When a near-interface Si dangling bond with two Si and one Ge back-bonds in the HfO2/SiO2/Si-strained Si0.75Ge0.25(001) stack (0.4 Å into the Si0.75Ge0.25 from interface 1, the upper (001) face of Si0.75Ge0.25 against SiO2, total charge 0, reaction: Si• + NH3 → Si-NH2 + H) is calculated with LC-ωPBE (remark: one path at one site in one model; the bonds that change differ from those named; the released atom ends up bonded, not free; not checked against measurements), the activation energy of the forward reaction is 1.31 eV.
When an O atom (neighbours Zn at 1.90 Å (which has 4 O), Zn at 1.90 Å (4 O), Zn at 1.91 Å (4 O)) in amorphous Ga-Zn oxide (Ga:Zn = 1:2) (defect-free, quenched sample 3, 1 eV broadening, energy scale calibrated to ZnO's measured peak) is calculated with r²SCAN with a full core hole (remark: not checked against measurements; a learned potential made the glass), the O K-edge XAS peak cross-section (1st of 3 peaks) is 0.84 Mb, the peak absorption cross section at the oxygen K edge (2nd peak out of 3) is 0.89 Mb and the O K-edge XAS peak height (absolute cross section, 3rd of 3 peaks) is 0.50 Mb.
When Ti on La's site in hexagonal La2O3 in P-3m1 (charge +2, spin 1/2, about Cs symmetry, nucleus: La with 7 O at 2.35 to 2.83 Å, 4.98 Å from the atom with the most spin, mean of 2 alike) is calculated with hybrid DFT (HSE06) (remark: the isotropic part lacks core polarization), the lanthanum-139 principal hyperfine constant closest to zero is 1.20 MHz, the lanthanum-139 principal hyperfine constant A2 (second largest in magnitude) is 1.33 MHz and the largest-magnitude principal value of the ¹³⁹La hyperfine tensor is 3.10 MHz.
When a Ca-on-Al substitution complexed with a F-on-O substitution in alpha-Al2O3 (charge +1, spin 1/2, about C1 symmetry, nucleus: F with 2 Al at 1.83 to 1.99 Å and 1 Ca at 2.10 Å, part of the defect, 5.73 Å from the atom with the most spin) is calculated with hybrid DFT (HSE06) (remark: in a test radical the isotropic part was over 25% off the all-electron value), the ¹⁹F principal hyperfine coupling constant (smallest in magnitude) is 0.95 MHz, the principal fluorine-19 hyperfine coupling of intermediate magnitude is -1.46 MHz, the principal fluorine-19 hyperfine coupling of greatest magnitude is -1.93 MHz and the AFC^core(¹⁹F) is 0.04 MHz.
When the rupture of the Si–N linkage of Si(NH2)2(OH)-N(SiH3)2, a molecular model of silicon nitride, by HF together with H3PO4 in aqueous medium (3 extra explicit H2O, [preassociated etchant] = 1 M, associative mechanism) is calculated with ωB97M-V/SMD//B3LYP-D4 (remark: this method missed its lab check; in ωB97M-V/SMD it lies below a neighboring minimum, so is no barrier from that side), the ΔG‡(TS1) vs. separated reactants (Si–O formation, 25 °C) is 0.5 kJ mol⁻¹.
When a Se-on-O substitution in ZrHfO4 in P-1 (ordered alloy, Wyckoff 2i, site environment 1 Hf + 2 Zr + 1 O, d_avg = 2.20 Å) is calculated with DD-RSH-CAM, the transition level (4+/2+) above Ev is 2.38 eV, the transition level (4+/2+) below Ec is 4.14 eV, the transition level (2+/0) above Ev is 3.02 eV and the transition level (2+/0) below Ec is 3.50 eV.
We ran r²SCAN+rVV10 on the band of the Si-O stretch of OH bonded to Si (mixed with the motion of the slab's own bonds; the higher in wavenumber of 2 such; 2 modes per cell) at the reacting site after the step O-Ru(C5H5)* + HCOOH → O-Ru(O2CH)* + CpH (earlier: RuCp2 binds at O-H and loses Cp as CpH) on (101) surface of α-cristobalite SiO2 with 4.9 Q³ silanols/nm² (in-plane cell area of 1.6 nm²) (remark: such values missed their lab check in r2SCAN+rVV10; the product may have lower forms) and found that its intensity-weighted centroid of the harmonic frequencies is 977 1/cm and its harmonic frequency ω of the deuterated analog (D for H) is 953 1/cm.
When the reaction CH3CH2I* → C2H5* + I* on Rh(111) precovered with 1.3 hfac per nm² (1.57 nm² cell, hfac: hexafluoroacetylacetonate) is calculated with rev-vdW-DF2 (remark: not checked against measurements), the ΔEr (each adsorbed species calculated separately) is -1.21 eV.
We ran LAK on r²SCAN geometries on an O atom (neighbours Zn at 1.96 Å (which has 5 O), Zn at 1.98 Å (3 O), Zn at 1.99 Å (5 O), Zn at 2.30 Å (5 O), Zn at 2.44 Å (5 O); 3.79 Å from the defect) at an O vacancy holding one H (charge -1; as H on metal; the missing O was bonded to 2 In and 2 Zn; nearest metals Zn at 2.0 Å, In at 2.0 Å, Zn at 2.2 Å, In at 2.4 Å and Zn at 3.1 Å) in amorphous mixed oxide of indium, gallium and zinc in the atomic proportions 5:1:6 (remark: such values missed their lab check; a learned potential made the glass; it may ionize in a larger cell; metals trap two of the electrons, and in HSE06 such forms are almost never as stable as charge +1) and found that its nuclear quadrupole coupling constant C_Q of ¹⁷O is -1.70 MHz and its electric field gradient asymmetry parameter is 0.61.
We ran r²SCAN+rVV10//rev-vdW-DF2 on the reaction N2H4* → 2 NH2* on Ru(0001) precovered with 2.9 CH2CHCH2 per nm² (1.02 nm² cell) (remark: not checked against measurements) and found that its ΔEr (each adsorbed species calculated separately) is -2.15 eV.
When an As antisite on the Ga site complexed with a Be-on-Ga substitution in cubic GaAs (net charge 0, electron spin 1/2, roughly Cs local symmetry) is calculated with PBEsol on HSE06 geometries, the integrated spin density summed over all As sites is 0.81 electrons, the integrated spin density summed over all Be sites is 0.01 electrons and the integrated spin density summed over all Ga sites is 0.18 electrons.
When gaseous BMe2(SMe) (name: (methanethiolato)dimethylborane) is calculated with binary-encounter-Bethe (BEB) theory on G0W0 levels//ωB97X-D3(BJ) (remark: this method missed its lab check), the total electron ionization (EI) cross-section maximum is 15.7 Å².
We ran r²SCAN ΔSCF on r²SCAN+rVV10 geometries on a surface Hf atom (bonded to 6 O, and to O of the adsorbate; 3.0 Å below the adsorbate-free surface's top heavy atom) beside the adsorbed product of the step O-AlMe2* + H2O → O-AlMe(OH)* + CH4 (earlier: AlMe3 monomer binds at O-H and loses Me as CH4) on amorphous HfO2 surface at a coverage of 6.7 OH per nm² (surface coverage 0.84 nm⁻²) (remark: its lab check passed, but had no case like this; one small patch, and a learned potential made the glass; the product may have lower forms; less sure for a transition metal in a compound) and found that its Hf 4f7/2 CLS relative to the substrate component is 0.49 eV, its initial-state term of ΔEB(Hf 4f7/2) relative to the substrate line is 0.33 eV and its Hf 4f7/2 final-state shift vs. the substrate line is 0.16 eV.
We ran PBE0-D3(BJ)/SMD//B3LYP-D4 on the wet-etch step in which aqueous OH⁻ breaks the Si-Ge bond of the SiGe cluster model Si(GeH3)(OH)2-GeH3 (no added explicit water, 1 mol L⁻¹ etchant, associative reaction path) (remark: this method missed its lab check; the change with temperature is unreliable; with so few waters the barrier may be far off; ωB97M-V's barriers for Ge and SiGe are far above those from measured etch rates) and found that its common logarithm of the transition-state theory (TST) rate per bond per second in 1 molar etchant at 80 °C is 3.7.
When polar orthorhombic (Pca21) ZrO2 with Al on 3.12% of the cation sites and V on 3.12% of the cation sites (stress-free, one quasi-random Zr30AlVO64 cell) is calculated with DFT-PBEsol (remark: not checked against measurements), the theoretical VBM–CBM gap (counting any defect levels) is 1.76 eV.
We ran LC-ωPBE-D3(BJ)/SMD//B3LYP-D4 on the aqueous cleavage of the Si-Ge bond of Si(OH)2-Ge on an edge of a ten-atom cage cut from silicon and capped with H, as on a (100) face, with Si elsewhere (a cluster model of SiGe) by water (+3 explicit H2O, pure H2O, associative) (remark: this method missed its lab check; ωB97M-V's barriers for Ge and SiGe are far above those from measured etch rates) and found that its Δ‡G at 25 °C (greatest increase from the reactants or any preceding local minimum) is 68.0 kJ mol⁻¹ and its log10 of the reaction rate per bond in 1/s from the Eyring equation for pure water at 25 °C is 0.9.